Calculated properties

Compound	Space group	Case	Method	Remark	Result
AlB3N3P	Pmm2, No. 25	-	HSE06@PBE	-	theoretical direct gap Eg,dir 2.364 eV
Pr5NiPb3	P63/mcm, No. 193	-	PBE	-	lattice constant a 9.569 angstrom; c-axis lattice parameter 6.996 angstrom
TaMoSeSTe2	P3m1	-	PET-OMat-S (machine-learned potential)	doubtful: it includes the strain energy of another functional's geometry	heat of formation -0.52 eV per atom
Sn3SiSe8	P-3m1, No. 164	-1.5% biaxial strain in the (0001) plane	PET-MAD-S 1.6+D3(BJ) (machine-learned potential)	-	V/N 24.5 Å³/atom
Pb3Sn2ZnS6	P4mm, No. 99	at 1 GPa	rSCAN	-	theoretical direct gap Eg,dir 0.359 eV
Ga3N2P	P3m1	-	r2SCAN	-	lattice constant a 3.400 angstrom; c-axis lattice parameter 16.88 angstrom; theoretical density 5.271 g cm⁻³; average nearest-neighbour interatomic distance 2.027 angstrom; minimum distance from N to its nearest neighbors 1.946 angstrom; longest N bond length in the first coordination shell 2.049 angstrom
MgCuZn	Imma, No. 74	-	PBEsol	-	heat of formation -0.20 eV per atom
GeSb2Te4	R-3m, No. 166	+1% biaxial strain in the (0001) plane	PBE	doubtful	mean density of states in a window of roughly ±0.2 eV centred on EF 0.353 states/eV per atom